Calculated properties

Task: estimate the LC-ωPBE-D3(BJ)/SMD//B3LYP-D4 result for H2O2-induced Ge–N bond breaking without O–O dissociation at an oxidized germanium nitride surface in water (cluster model: Ge(OH)3-NHGe(OH)3) (with 3 extra explicit water molecules and 1 M etchant, via an associative route) (remark: this method missed its lab check).
Answer: Gibbs energy barrier at 25 °C (largest rise from the reactants or any minimum reached first) 59.7 kJ/mol and log10 of the Eyring rate per bond in s⁻¹ (25 °C, 1 mol/L of etchant) 2.3

Task: estimate the LC-ωPBE-D3(BJ)/SMD//B3LYP-D4 result for the aqueous cleavage of the Si-O bond of SiF3-OSi(CH3)3 (a cluster model of a silylated oxide or low-k film) by water (3 further explicit waters, in pure water, associative path) (remark: this method missed its lab check; a lower path may exist).
Answer: Gibbs energy barrier at 25 °C (largest rise from the reactants or any minimum reached first) 69.9 kJ/mol and log10 of the Eyring rate per bond in s⁻¹ (25 °C, in pure water) 0.6

Q: What does r²SCAN-D4/SMD//B3LYP-D4 give for the H3PO4-assisted aqueous reaction of H2O with the ring cluster Si(OH)2NH(SiH2NH)2 (a model of silicon nitride) that breaks the Si–N bond of Si(OH)2-NH (with 3 extra explicit water molecules and 1 M etchant, via an associative route) (remark: this method missed its lab check; ωB97M-V's Si-N barriers are far below those from measured etch rates)?
A: The Gibbs energy barrier at 25 °C (largest rise from the reactants or any minimum reached first) is 37.9 kJ/mol and the log10 of the Eyring rate per bond in s⁻¹ (25 °C, 1 mol/L of etchant) is 6.2.

Task: estimate the r²SCAN-D4/SMD//B3LYP-D4 result for the aqueous oxidation of the Si-Si bond of SiH2(OH)-Si(SiH3)3 (a cluster model of silicon) by H2O2 (3 further explicit waters, etchant at 1 mol/L, multistep oxidation) (remark: this method missed its lab check).
Answer: Gibbs energy barrier at 25 °C (largest rise from the reactants or any minimum reached first) 56.0 kJ/mol and log10 of the Eyring rate per bond in s⁻¹ (25 °C, 1 mol/L of etchant) 3.0

Task: estimate the LC-ωPBE-D3(BJ)/SMD//B3LYP-D4 result for the aqueous oxidation of the Ge-Ge bond of GeH(GeH3)2-GeH3 (a cluster model of germanium) by peracetic acid (3 further explicit waters, etchant at 1 mol/L, one-step oxidation) (remark: this method missed its lab check; B3LYP-D4 and ωB97M-V disagree, so the saddle may be misplaced; ωB97M-V's barriers for Ge and SiGe are far above those from measured etch rates).
Answer: Gibbs energy barrier at 25 °C (largest rise from the reactants or any minimum reached first) 175.9 kJ/mol and log10 of the Eyring rate per bond in s⁻¹ (25 °C, 1 mol/L of etchant) -18.0

Task: estimate the DLPNO-CCSD(T)/CBS//B3LYP-D4 plus ωB97M-V/SMD solvation result for Si–N bond cleavage by aqueous HF2⁻ in the silicon nitride cluster model Si(OH)2F-NHSiH3 (with 3 extra explicit water molecules and 1 M etchant, via an associative route) (remark: this method missed its lab check; ωB97M-V's Si-N barriers are far below those from measured etch rates).
Answer: Gibbs energy barrier at 25 °C (largest rise from the reactants or any minimum reached first) 47.3 kJ/mol and log10 of the Eyring rate per bond in s⁻¹ (25 °C, 1 mol/L of etchant) 4.5

Q: What does DLPNO-CCSD(T)/CBS//B3LYP-D4 plus ωB97M-V/SMD solvation give for Ge–H bond cleavage in the germanium cluster model GeH(GeH3)2-H by OH⁻ in aqueous solution (microsolvated by 3 additional H2O, c(etchant) = 1 mol/L, direct path without an adduct) (remark: this method missed its lab check; rough, as its top isn't a saddle; ωB97M-V's barriers for Ge and SiGe are far above those from measured etch rates)?
A: The Gibbs energy barrier at 25 °C (largest rise from the reactants or any minimum reached first) is 135.6 kJ/mol and the log10 of the Eyring rate per bond in s⁻¹ (25 °C, 1 mol/L of etchant) is -11.0.

Q: What does PBE0-D3(BJ)/SMD//B3LYP-D4 give for the aqueous oxidation of the Si-Si bond of SiH(GeH3)2-SiH3 (a cluster model of SiGe) by HO2⁻ (pathway other than the lowest located, oxidation via two or more elementary steps, 3 additional waters treated explicitly, 1 molar etchant) (remark: this method missed its lab check)?
A: The Gibbs energy barrier at 25 °C (largest rise from the reactants or any minimum reached first) is 51.9 kJ/mol.

Task: estimate the ωB97M-V/C-PCM//B3LYP-D4 result for Si–N bond rupture in the Si(OSiH3)2(OH)-NHSiH3 cluster model of silicon oxynitride on reaction with H2O in aqueous medium (extra explicit H2O: 3, medium: pure water, mechanism: associative) (remark: this method missed its lab check; ωB97M-V's Si-N barriers are far below those from measured etch rates).
Answer: Gibbs energy barrier at 25 °C (largest rise from the reactants or any minimum reached first) 92.1 kJ/mol and log10 of the Eyring rate per bond in s⁻¹ (25 °C, in pure water) -3.3

Task: estimate the LC-ωPBE-D3(BJ)/SMD//B3LYP-D4 result for the aqueous cleavage of the B-O bond of B(OH)2-OPO(OH)2 (a cluster model of borophosphosilicate glass) by water (helped by H3PO4) (with 3 extra explicit water molecules and 1 M etchant, via an associative route) (remark: this method missed its lab check).
Answer: Gibbs energy barrier at 25 °C (largest rise from the reactants or any minimum reached first) 35.0 kJ/mol and log10 of the Eyring rate per bond in s⁻¹ (25 °C, 1 mol/L of etchant) 6.7

Q: What does ωB97M-V/SMD//B3LYP-D4 give for the hydrolysis of the Ge–H bond in the germanium cluster model GeH(GeH3)2–H in aqueous solution (direct pathway with no adduct intermediate, in pure water, 4 extra water molecules treated explicitly) (remark: this method missed its lab check; ωB97M-V's barriers for Ge and SiGe are far above those from measured etch rates)?
A: The Gibbs energy barrier at 25 °C (largest rise from the reactants or any minimum reached first) is 189.9 kJ/mol and the log10 of the Eyring rate per bond in s⁻¹ (25 °C, in pure water) is -20.5.

Q: What does DLPNO-CCSD(T)/CBS//B3LYP-D4 plus ωB97M-V/SMD solvation give for the oxidation of the Si–H bond in the silicon cluster model Si(SiH3)(OH)2–H by aqueous H2O2 (3 more waters included explicitly, 1 mol dm⁻³ etchant, oxidation proceeds stepwise) (remark: this method missed its lab check)?
A: The Gibbs energy barrier at 25 °C (largest rise from the reactants or any minimum reached first) is 121.4 kJ/mol and the log10 of the Eyring rate per bond in s⁻¹ (25 °C, 1 mol/L of etchant) is -8.5.

Task: estimate the PBE0-D3(BJ)/SMD//B3LYP-D4 result for the aqueous cleavage of the Si-N bond of Si(OSi(OH)3)(OH)2-NHSiH3 (a cluster model of nitride with silica on it) by HF (with 3 extra explicit water molecules and 1 M etchant, via an associative route) (remark: this method missed its lab check; ωB97M-V's Si-N barriers are far below those from measured etch rates).
Answer: Gibbs energy barrier at 25 °C (largest rise from the reactants or any minimum reached first) 38.2 kJ/mol and log10 of the Eyring rate per bond in s⁻¹ (25 °C, 1 mol/L of etchant) 6.1

Task: estimate the LC-ωPBE-D3(BJ)/SMD//B3LYP-D4 result for the aqueous cleavage of the Si-C bond of SiF3-CH2SiH3 (a cluster model of SiC or SiCO) by HF2⁻ (3 further explicit waters, etchant at 1 mol/L, associative path) (remark: this method missed its lab check).
Answer: Gibbs energy barrier at 25 °C (largest rise from the reactants or any minimum reached first) 111.4 kJ/mol and log10 of the Eyring rate per bond in s⁻¹ (25 °C, 1 mol/L of etchant) -6.7

Task: estimate the PBE0-D3(BJ)/SMD//B3LYP-D4 result for rupture of the Si–O linkage of SiF3-OSiH3 (a molecular model of SiO2) on attack by HF together with HCl in water (associative reaction path, 1 M etchant as a preformed complex, 3 added explicit waters) (remark: this method missed its lab check).
Answer: Gibbs energy barrier at 25 °C (largest rise from the reactants or any minimum reached first) 47.9 kJ/mol and log10 of the Eyring rate per bond in s⁻¹ (25 °C, 1 mol/L of preassociated etchant) 4.4

Task: estimate the ωB97M-V/C-PCM//B3LYP-D4 result for Si–N bond cleavage in SiH2(NH2)-NHSiH3 (a cluster model of H-rich nitride or polysilazane) by HF2⁻ in aqueous solution (with 3 extra explicit water molecules and 1 M etchant, via an associative route) (remark: this method missed its lab check; probably overstates the barrier, as another protonated group would leave first; ωB97M-V's Si-N barriers are far below those from measured etch rates).
Answer: Gibbs energy barrier at 25 °C (largest rise from the reactants or any minimum reached first) 51.1 kJ/mol and log10 of the Eyring rate per bond in s⁻¹ (25 °C, 1 mol/L of etchant) 3.8

Task: estimate the LC-ωPBE-D3(BJ)/SMD//B3LYP-D4 result for Zr–O bond cleavage by F⁻ in the zirconium silicate cluster model Zr(OH)3-OSi(OH)3 in aqueous solution (3 additional explicit water molecules, 1 M etchant, pathway in which the metal first binds the incoming group) (remark: this method missed its lab check; the metal has fewer neighbors than in many solids, so may react far more easily than its film; the metal may hold too few waters; ωB97M-V's barriers on metals are below measured ones; forms with a further bridge, which can be much lower, were left out).
Answer: Gibbs energy barrier at 25 °C (largest rise from the reactants or any minimum reached first) 49.1 kJ/mol and log10 of the Eyring rate per bond in s⁻¹ (25 °C, 1 mol/L of etchant) 4.2

Task: estimate the PBE0-D3(BJ)/SMD//B3LYP-D4 result for the aqueous cleavage of the Ge-Ge bond of GeH(OH)2-GeH3 (a cluster model of germanium) by water (3 further explicit waters, in pure water, direct path with no adduct) (remark: this method missed its lab check; ωB97M-V's barriers for Ge and SiGe are far above those from measured etch rates).
Answer: Gibbs energy barrier at 25 °C (largest rise from the reactants or any minimum reached first) 139.5 kJ/mol and log10 of the Eyring rate per bond in s⁻¹ (25 °C, in pure water) -11.6

Task: estimate the DLPNO-CCSD(T)/CBS//B3LYP-D4 plus ωB97M-V/SMD solvation result for the breaking of the Si–H bond in Si(OH)2F-H by aqueous OH⁻ (with 3 extra explicit water molecules and 1 M etchant, via an associative route other than the lowest route identified) (remark: this method missed its lab check).
Answer: Gibbs energy barrier at 25 °C (largest rise from the reactants or any minimum reached first) 66.3 kJ/mol

Task: estimate the ωB97M-V/SMD//B3LYP-D4 result for Si–Si bond scission by OH⁻ in water for the silicon model cluster SiH2(OH)–SiH2OH (with 3 extra explicit water molecules and 1 M etchant, via an associative route other than the lowest route identified) (remark: this method missed its lab check).
Answer: Gibbs energy barrier at 25 °C (largest rise from the reactants or any minimum reached first) 49.4 kJ/mol

Q: What does r²SCAN-D4/SMD//B3LYP-D4 give for Ga-P bond oxidation in an aqueous medium with H2O2 as the oxidizing agent (GaP represented by a GaCl2(H2O)-PH2 cluster) (3 more waters included explicitly, 1 mol dm⁻³ etchant, oxidation proceeds stepwise) (remark: this method missed its lab check; B3LYP-D4 and ωB97M-V disagree, so the saddle may be misplaced; the metal has fewer neighbors than in many solids, so may react far more easily than its film; the metal may hold too few waters; ωB97M-V's barriers on metals are below measured ones)?
A: The Gibbs energy barrier at 25 °C (largest rise from the reactants or any minimum reached first) is 45.2 kJ/mol and the log10 of the Eyring rate per bond in s⁻¹ (25 °C, 1 mol/L of etchant) is 4.9.

Task: estimate the ωB97M-V/C-PCM//B3LYP-D4 result for Si–N bond cleavage by aqueous NH2O⁻ in the silicon nitride cluster model Si(NHSiH3)2(OH)-NHSiH3 (with 3 extra explicit water molecules and 1 M etchant, via an associative route) (remark: this method missed its lab check; ωB97M-V's Si-N barriers are far below those from measured etch rates).
Answer: Gibbs energy barrier at 25 °C (largest rise from the reactants or any minimum reached first) 54.3 kJ/mol and log10 of the Eyring rate per bond in s⁻¹ (25 °C, 1 mol/L of etchant) 3.3

Task: estimate the DLPNO-CCSD(T)/CBS//B3LYP-D4 plus ωB97M-V/SMD solvation result for aqueous-phase scission of the silicon–oxygen bond in SiF3-OSi(OH)3 (a molecular model for SiO2) by the F⁻ ion (with 3 extra explicit water molecules and 1 M etchant, via an associative route other than the lowest route identified) (remark: this method missed its lab check; rough, as a constrained structure stands in for a saddle).
Answer: Gibbs energy barrier at 25 °C (largest rise from the reactants or any minimum reached first) 65.1 kJ/mol

Task: estimate the PBE0-D3(BJ)/SMD//B3LYP-D4 result for Si–Si bond scission by HF2⁻ in water for the silicon model cluster Si(SiH3)2F–SiH3 (with 3 extra explicit water molecules and 1 M etchant, via an associative route other than the lowest route identified) (remark: this method missed its lab check; rough, as a constrained structure stands in for a saddle).
Answer: Gibbs energy barrier at 25 °C (largest rise from the reactants or any minimum reached first) 89.4 kJ/mol